Calculated properties

CaPdPt (Imma, orthorhombic) was studied in r²SCAN, where its density of electronic states at ε<sub>F</sub> equals 0.62 per eV per atom.
Within r²SCAN, Y<sub>8</sub>As<sub>3</sub>PS<sub>3</sub> (R-3m, rhombohedral) is found to have a density of electronic states at ε<sub>F</sub> of 0.44 per eV per atom.
Within r2SCAN+rVV10, BiIn<sub>2</sub>Te<sub>3</sub> (Immm, orthorhombic) is found to have a density of electronic states at ε<sub>F</sub> of 0.46 per eV per atom.
Within r²SCAN, Nb<sub>3</sub>C<sub>2</sub>P (P6<sub>3</sub>/mmc, hexagonal) is found to have a density of electronic states at ε<sub>F</sub> of 0.50 per eV per atom.
Ba<sub>2</sub>AgAu (P2<sub>1</sub>/m, monoclinic) was studied in r²SCAN, where its density of electronic states at ε<sub>F</sub> equals 0.63 per eV per atom.
Y5Al4 (C2/m) was studied in r²SCAN, where its density of electronic states at ε<sub>F</sub> equals 0.51 per eV per atom.
Within r²SCAN, Sc<sub>2</sub>CoPd (Fm-3m, cubic) is found to have a density of electronic states at ε<sub>F</sub> of 0.46 per eV per atom.
CaCoSi (P4/nmm, tetragonal) was studied in r2SCAN+rVV10, where its density of electronic states at ε<sub>F</sub> equals 0.48 per eV per atom.
CrRu<sub>4</sub>Al<sub>3</sub> (I4/mmm, tetragonal) was studied in r²SCAN, where its density of electronic states at ε<sub>F</sub> equals 0.45 per eV per atom.
Ag<sub>3</sub>Au<sub>6</sub>In (P2<sub>1</sub>/m, monoclinic) was studied in r²SCAN, where its density of electronic states at ε<sub>F</sub> equals 0.27 per eV per atom.
Sc<sub>2</sub>CSe (P6<sub>3</sub>/mmc, hexagonal) was studied in r²SCAN, where its density of electronic states at ε<sub>F</sub> equals 0.051 per eV per atom.
MnRh<sub>4</sub>Sn<sub>2</sub> (R-3m, rhombohedral) was studied in r²SCAN, where its density of electronic states at ε<sub>F</sub> equals 0.35 per eV per atom.
YCoSi (P4/nmm, tetragonal) was studied in r²SCAN, where its density of electronic states at ε<sub>F</sub> equals 0.45 per eV per atom.
Ta<sub>3</sub>CrGa<sub>2</sub>C<sub>2</sub> (P3m1, trigonal) was studied in r²SCAN, where its density of electronic states at ε<sub>F</sub> equals 0.36 per eV per atom.
LaCu<sub>2</sub>As<sub>2</sub>O<sub>4</sub>Te<sub>2</sub> (C2/m, monoclinic) was studied in r²SCAN, where its density of electronic states at ε<sub>F</sub> equals 0.18 per eV per atom.
Within r²SCAN, YRuIrB2 (I-4m2) is found to have a density of electronic states at ε<sub>F</sub> of 0.18 per eV per atom.